{"compound": "Ga₂Al₂Se₃S", "space_group": "P3m1", "system": "at 3 GPa", "method": "PBE+D3(BJ)", "lowest optical phonon at the zone centre (negative if imaginary) [cm⁻¹]": 21.35}
{"compound": "NaAgClBr", "space_group": "R3m", "system": "+1.5% isotropic strain within the (0001) plane", "method": "DFT (PBEsol)", "lowest optical phonon at the zone centre (negative if imaginary) [cm⁻¹]": 70.68, "mean electronic relative permittivity": 3.869}
{"compound": "fluorite-type cobalt disilicide", "system": "-2.25% isotropic strain within the (110) plane", "method": "DFT (PBEsol)", "lowest optical phonon at the zone centre (negative if imaginary) [cm⁻¹]": 339.3}
{"compound": "NaCl-type lanthanum antimonide", "system": "+2% isotropic strain within the (001) plane", "method": "vdW-DF2", "lowest optical phonon at the zone centre (negative if imaginary) [cm⁻¹]": 91.79}
{"compound": "LuScAl2O6", "space_group": "P21/c", "method": "DFT (PBEsol)", "lowest optical phonon at the zone centre (negative if imaginary) [cm⁻¹]": -113.5}
{"compound": "ordered InSe₀.₇₅S₀.₂₅", "space_group": "P3m1", "method": "PET-MAD-S 1.6+D3(BJ) (machine-learned potential)", "lowest optical phonon at the zone centre (negative if imaginary) [cm⁻¹]": 19.44}
{"compound": "SrFe₂PbO₆", "space_group": "P4/mmm", "method": "PET-OMat-S (machine-learned potential)", "lowest optical phonon at the zone centre (negative if imaginary) [cm⁻¹]": 30.22}
{"compound": "W3TaSi5", "space_group": "Cm", "method": "SevenNet-l3i5 (machine-learned potential)", "lowest optical phonon at the zone centre (negative if imaginary) [cm⁻¹]": 63.08}
{"compound": "Cd2SSe", "space_group": "P-4m2", "system": "+2% uniaxial strain along [100], other dimensions held", "method": "PET-OMat-S (machine-learned potential)", "lowest optical phonon at the zone centre (negative if imaginary) [cm⁻¹]": 49.84}
{"compound": "AgCu₃In₂", "space_group": "Amm2", "method": "MACE-MPA-0 (machine-learned potential)", "lowest optical phonon at the zone centre (negative if imaginary) [cm⁻¹]": -36.62}
{"compound": "ordered Hg₀.₂Zn₀.₈S", "space_group": "R3m", "method": "DFT (PBEsol)", "lowest optical phonon at the zone centre (negative if imaginary) [cm⁻¹]": 27.50}
{"compound": "CuAu-ordered In₀.₅Ga₀.₅P", "method": "r2SCAN meta-GGA", "lowest optical phonon at the zone centre (negative if imaginary) [cm⁻¹]": 85.54}
{"compound": "MoSiC₂", "space_group": "R3m", "method": "PET-OMat-S (machine-learned potential)", "lowest optical phonon at the zone centre (negative if imaginary) [cm⁻¹]": 141.8}
{"compound": "BaCa₂PbO", "space_group": "P4/mmm", "system": "+1% isotropic strain within the (100) plane", "method": "DFT (PBEsol)", "lowest optical phonon at the zone centre (negative if imaginary) [cm⁻¹]": 41.07}
{"compound": "rutile manganese(II) fluoride", "space_group": "P4₂/mnm", "method": "LDA+U", "remark": "not the ground state", "lowest optical phonon at the zone centre (negative if imaginary) [cm⁻¹]": 33.17}
{"compound": "Sr₂TiHfO₆", "space_group": "I4/m", "method": "SevenNet-l3i5+D3(BJ) (machine-learned potential)", "lowest optical phonon at the zone centre (negative if imaginary) [cm⁻¹]": -38.17}
{"compound": "HfSSe", "space_group": "P3m1", "method": "rev-vdW-DF2", "lowest optical phonon at the zone centre (negative if imaginary) [cm⁻¹]": 99.36}
{"compound": "SnTeO₄", "space_group": "Cmmm", "method": "SevenNet-0 (machine-learned potential)", "lowest optical phonon at the zone centre (negative if imaginary) [cm⁻¹]": -127.8}
{"compound": "Pb₆CdZnSe₈", "space_group": "P2/m", "method": "GFN1-xTB (tight binding)", "lowest optical phonon at the zone centre (negative if imaginary) [cm⁻¹]": -35.06}
{"compound": "Rb₂InScSe₄", "space_group": "I-42m", "method": "DFT (PBEsol)", "lowest optical phonon at the zone centre (negative if imaginary) [cm⁻¹]": 60.63}
{"compound": "La₂SSe₂", "space_group": "P-6m2", "system": "(10-10) plane strained biaxially by -1.5%, remaining dimensions unchanged", "method": "DFT (PBE)", "lowest optical phonon at the zone centre (negative if imaginary) [cm⁻¹]": -65.38, "mean electronic relative permittivity": 6.018, "long-wavelength refractive index (mean over directions)": 2.453}
{"compound": "NiSi₂ (nickel disilicide)", "space_group": "Fm-3m", "system": "at 16 GPa", "method": "DFT (PBEsol)", "lowest optical phonon at the zone centre (negative if imaginary) [cm⁻¹]": 364.4}
{"compound": "BaPb₂P₂", "space_group": "P-3m1", "method": "DFT (PBEsol)", "lowest optical phonon at the zone centre (negative if imaginary) [cm⁻¹]": 43.70}
{"compound": "Ba₂SrTi₃O₉", "space_group": "P-3m1", "method": "DFT (PBEsol)", "lowest optical phonon at the zone centre (negative if imaginary) [cm⁻¹]": -151.1, "mean electronic relative permittivity": 6.596, "long-wavelength refractive index (mean over directions)": 2.568}
{"compound": "InPb₂N", "space_group": "P6₃/mmc", "method": "MACE-MPA-0 (machine-learned potential)", "lowest optical phonon at the zone centre (negative if imaginary) [cm⁻¹]": 10.08}
{"compound": "FeMnO₃", "space_group": "R-3", "method": "PET-OMat-S (machine-learned potential)", "lowest optical phonon at the zone centre (negative if imaginary) [cm⁻¹]": -375.2}
{"compound": "TaW2Mo", "space_group": "P2/m", "method": "SevenNet-0 (machine-learned potential)", "lowest optical phonon at the zone centre (negative if imaginary) [cm⁻¹]": 74.78}
{"compound": "VMoAs2", "space_group": "P-6m2", "method": "MACE-MPA-0 (machine-learned potential)", "lowest optical phonon at the zone centre (negative if imaginary) [cm⁻¹]": 41.94}
{"compound": "ordered Sn₀.₅Si₀.₅O₂", "space_group": "I-4m2", "method": "DFT-LDA", "lowest optical phonon at the zone centre (negative if imaginary) [cm⁻¹]": 168.6, "mean electronic relative permittivity": 3.586, "long-wavelength refractive index (mean over directions)": 1.894, "birefringence (extraordinary less ordinary index)": 0.026}
{"compound": "CoPdGe₂", "space_group": "P2₁", "method": "SevenNet-l3i5 (machine-learned potential)", "lowest optical phonon at the zone centre (negative if imaginary) [cm⁻¹]": 76.80}
{"compound": "In₃BN₄", "space_group": "P3m1", "method": "DFT (PBE)", "lowest optical phonon at the zone centre (negative if imaginary) [cm⁻¹]": -303.5}
{"compound": "AuAlNBr", "space_group": "R3m", "method": "vdW-DF-cx", "lowest optical phonon at the zone centre (negative if imaginary) [cm⁻¹]": -156.4}